ErV₂Ga₄ (I4/mmm, tetragonal) by DFT-r2SCAN → E_form -0.48 eV atom⁻¹
SrLaBrF4 (R3m) by r2SCAN+D3 → E_form -4.01 eV atom⁻¹
NaGe₂N₃ (Cc, monoclinic) by DFT-r2SCAN → E_form -0.27 eV atom⁻¹
BaSnSi₃O₉ (P-6c2, hexagonal) by DFT-r2SCAN → E_form -2.89 eV atom⁻¹
Pt₆Pb₂P (I4/mmm, tetragonal) by DFT-PBE → E_form -0.23 eV atom⁻¹
ReRh₂Ir (P4mm, tetragonal) by DFT-r2SCAN → E_form -0.10 eV atom⁻¹
TiAuAl₂ (P4/mmm, tetragonal) by DFT-PBEsol → E_form -0.54 eV atom⁻¹
chalcopyrite ZnGeAs₂ (I-42d, tetragonal) by r2SCAN+D4 → E_form -0.23 eV atom⁻¹; vs experiment: formation enthalpy -73.2 kJ/mol
Y₃Ni₂PdBi₃ (Pmm2, orthorhombic) by r2SCAN+rVV10 → E_form -0.80 eV atom⁻¹
Sm₂NiSb₄ (P-4m2, tetragonal) by DFT-r2SCAN → E_form -0.88 eV atom⁻¹
AgTi₂TaS₆ (P-31m, trigonal) by r2SCAN+rVV10 → E_form -1.24 eV atom⁻¹
Pd₂In₃Sn (C222₁, orthorhombic) by DFT-r2SCAN → E_form -0.45 eV atom⁻¹
Ba2IrGa (Pmmn) by DFT-r2SCAN → E_form -0.42 eV atom⁻¹
Pd2Pt2SeS3 (P-4m2) by r2SCAN+rVV10 → E_form -0.44 eV atom⁻¹
BaSn (Cmcm, orthorhombic) by DFT-PBE → E_form -0.72 eV atom⁻¹
ThCuAsO (P4/nmm, tetragonal) by HSE06+D3 → E_form -2.13 eV atom⁻¹
CaPb₂I₆ (I-4m2, tetragonal) by rev-vdW-DF2 → E_form -0.82 eV atom⁻¹
double perovskite Cs₂NaScCl₆ by r2SCAN+rVV10 → E_form -2.48 eV atom⁻¹
Tl2S (P-3m1) by HSE06+D3 → E_form -0.33 eV atom⁻¹; vs experiment: Tl2S (R-3): formation enthalpy -97.1 kJ/mol (298 K)
AcPdP (P-6m2, hexagonal) by DFT-r2SCAN → E_form -1.37 eV atom⁻¹
Cd₂P₂O₇ (C2/m, monoclinic) by PBE0 → E_form -2.03 eV atom⁻¹
LaNi2Th2N5 (Immm) by DFT-r2SCAN → E_form -1.19 eV atom⁻¹
PdPtCu (P3m1, trigonal) by DFT-r2SCAN → E_form -0.10 eV atom⁻¹
NdNiRuGe₂ (P4/nmm, tetragonal) by DFT-r2SCAN → E_form -0.70 eV atom⁻¹